Calculated properties

crystal & space group & functional & average volume per atom [Å³ per atom] \\
\hline
VGe & P2₁3, #198 & BEEF-vdW & 14 \\